- Ruddlesden-Popper Ba₂ZrO₄ (I4/mmm): r2SCAN+rVV10 calculated density 6.08 g/cm³, decomposition energy (negative if stable) -8 meV/atom, E_coh per atom 6.57 eV/atom
- Li₅CuSi₂ (P-4m2): r²SCAN calculated density 2.39 g/cm³, decomposition energy (negative if stable) 37 meV/atom, E_coh per atom 2.88 eV/atom, total DOS at the Fermi energy 0.28 per eV per atom
- Ba₂NiRhBr (P-6m2): r2SCAN+rVV10 calculated density 6.03 g/cm³, decomposition energy (negative if stable) -34 meV/atom, E_coh per atom 4.24 eV/atom, total DOS at the Fermi energy 0.45 per eV per atom
- CsSnVO₄ (P6₃mc): r2SCAN+rVV10 calculated density 3.94 g/cm³, E_coh per atom 5.17 eV/atom
- KSrAs (Pnma): r2SCAN+rVV10 calculated density 3.34 g/cm³, E_coh per atom 2.99 eV/atom
- InNbF₆ (R-3): r²SCAN calculated density 4.13 g/cm³, decomposition energy (negative if stable) -51 meV/atom, E_coh per atom 4.79 eV/atom
- La₂N (R-3m): GGA-PBEsol calculated density 6.38 g/cm³, total DOS at the Fermi energy 1.05 per eV per atom
- LiCaFeSb2 (P21/c): r²SCAN calculated density 4.54 g/cm³, decomposition energy (negative if stable) 111 meV/atom, E_coh per atom 3.24 eV/atom